Calculated properties

| Formula | Case | Method | Remark | Result |
|---|---|---|---|---|
| bare (0001) face of ruthenium | reaction [C6H5N]H* + Ta(NMe2)5 → [C6H5N]Ta(NMe2)4* + HNMe2 (Ta(NMe2)5 = pentakis(dimethylamido)tantalum) at a full inhibitor layer of aniline (bound by aniline → C6H6N* + ½ H2; 1.9 per nm²), 1.57 nm² cell | r2SCAN+rVV10 | - | shorter of the two reacting H-N distances at the TS 1.26 Å; longer reacting H–N bond distance at the saddle point 1.33 Å; shorter of the two reacting Ta-N distances at the TS 2.20 Å; longer reacting Ta–N bond distance at the saddle point 2.33 Å |
| a-HfO2 (6.7 OH/nm²) | reaction [C6H5N]H* + Hf(NEtMe)4 → [C6H5N]Hf(NEtMe)3* + HNEtMe (Hf(NEtMe)4 = tetrakis(ethylmethylamido)hafnium) at a full inhibitor layer of aniline (bound by aniline + OH* → C6H6N* + H2O; 4.2 per nm²), 1.19 nm² cell | r2SCAN+rVV10 | an unconfirmed saddle; one patch of a glass that a learned potential made | shorter of the two reacting H-N distances at the TS 1.26 Å; longer reacting H–N bond distance at the saddle point 1.46 Å; shorter of the two reacting Hf-N distances at the TS 2.33 Å; longer reacting Hf–N bond distance at the saddle point 3.93 Å |
| a-SiO2 (4.1 OH/nm²) | reaction [C7H17NO2Si]H* + Hf(NMe2)4 → [C7H17NO2Si]Hf(NMe2)3* + HNMe2 (Hf(NMe2)4 = tetrakis(dimethylamido)hafnium) at a full inhibitor layer of (3-aminopropyl)triethoxysilane (bound by APTES + H* → SiC7H18NO2* + C2H6O; 1.4 per nm²), less one molecule per cell,, 1.45 nm² cell | r2SCAN+rVV10 | one patch of a glass that a learned potential made; the slab has a lower form | shorter of the two reacting H-N distances at the TS 1.30 Å; longer reacting H–N bond distance at the saddle point 1.32 Å; shorter of the two reacting Hf-N distances at the TS 2.23 Å; longer reacting Hf–N bond distance at the saddle point 2.28 Å |
| bare TiN(100) | reaction [C6H5N]H* + Mo(NMe2)4 → [C6H5N]Mo(NMe2)3* + HNMe2 (Mo(NMe2)4 = tetrakis(dimethylamido)molybdenum) at a full inhibitor layer of aniline (bound by aniline → C6H6N* + ½ H2; 4.5 per nm²), less one molecule per cell,, 1.78 nm² cell | r2SCAN+rVV10 | - | shorter of the two reacting H-N distances at the TS 1.29 Å; longer reacting H–N bond distance at the saddle point 1.29 Å; shorter of the two reacting Mo-N distances at the TS 2.26 Å; longer reacting Mo–N bond distance at the saddle point 2.26 Å |
| bare (110) face of tungsten | reaction [C4H10O3P]H* + Hf(NEtMe)4 → [C4H10O3P]Hf(NEtMe)3* + HNEtMe (Hf(NEtMe)4 = tetrakis(ethylmethylamido)hafnium) at a full inhibitor layer of butylphosphonic acid (bound by BuPO3H2 → PC4H10O3* + ½ H2; 5.4 per nm²), less one molecule per cell,, 1.48 nm² cell | r2SCAN+rVV10 | an unconfirmed saddle; the reference layer relaxed to a lower form | length of the reacting H–N bond in the transition-state structure 1.49 Å; length of the reacting Hf–O bond in the transition-state structure 3.63 Å; length of the reacting O–H bond in the transition-state structure 1.09 Å; length of the reacting Hf–N bond in the transition-state structure 2.15 Å |
| NH2/NH-terminated amorphous Si3N4 (4.3 NH2/nm², 4.3 NH/nm²) | reaction N-H* + Mo(NtBu)2(NMe2)2 → N-Mo(NtBu)2(NMe2)* + HNMe2 (Mo(NtBu)2(NMe2)2 = bis(tert-butylimido)bis(dimethylamido)molybdenum) at a full inhibitor layer of butanal (bound by butanal → C4H8O*; 0.9 per nm²), 1.16 nm² cell | r2SCAN+rVV10 | one patch of a glass that a learned potential made; the slab has a lower form | shorter of the two reacting H-N distances at the TS 1.26 Å; longer reacting H–N bond distance at the saddle point 1.30 Å; shorter of the two reacting Mo-N distances at the TS 2.18 Å; longer reacting Mo–N bond distance at the saddle point 2.46 Å |
| amorphous Al2O3 with 7.2 OH per nm² | reaction O-H* + Hf(NMe2)4 → O-Hf(NMe2)3* + HNMe2 (Hf(NMe2)4 = tetrakis(dimethylamido)hafnium) at a full inhibitor layer of (dimethylamino)trimethylsilane (bound by SiMe3(NMe2) + H* → SiC3H9* + C2H7N; 2.7 per nm²), less one molecule per cell,, 1.11 nm² cell | r2SCAN+rVV10 | one patch of a glass that a learned potential made; the slab has a lower form | length of the reacting H–N bond in the transition-state structure 1.42 Å; length of the reacting Hf–O bond in the transition-state structure 2.22 Å; length of the reacting O–H bond in the transition-state structure 1.13 Å; length of the reacting Hf–N bond in the transition-state structure 2.24 Å |